DFT results

compound; symmetry; system; theory; remark; ΔE_f [eV]
SrIr2Si2; I4/mmm; neutral Ir interstitial, 25-atom cell, from the pure elements; mBEEF; doubtful: it includes the strain energy of another functional's geometry; 2.3
tungsten titanium molybdenum sulfide WTiMo2S8; Pmm2; neutral Mo_i center, 24-atom supercell, elemental reference states; PET-OMat-S (machine-learned potential); doubtful: it includes the strain energy of another functional's geometry; 0.1
LaAl4 intermetallic; I4/mmm; neutral V_Al center (4-fold site), La-rich limit, 25-atom supercell; LDA; doubtful: it includes the strain energy of another functional's geometry; 0.3
Zr2VAl3 intermetallic; R-3m; neutral v_Zr center, 24-atom supercell, elemental reference states; rMS-RPBEl; doubtful: it includes the strain energy of another functional's geometry; 2.9